First-principles data

gas-phase dissociative ionization e⁻ + NMe2Pr → CH2NMe2⁺ + C2H5 + 2 e⁻, parent molecule: N,N-dimethylpropylamine by ωB97M-V//ωB97X-D3(BJ) → thermochemical threshold energy at 0 K 8.85 eV
prereaction complex for the ligand exchange Rh(CH2CHCH2)3(g) + Al(CH3)2Cl(g) → Rh(CH2CHCH2)2Cl(g) + Al(CH2CHCH2)(CH3)2(g), singlet state by ωB97X-D3(BJ) → Al-C distance (bond that the reaction forms) 2.84 Å, Al-C Mayer bond order (bond that the reaction forms) 0.03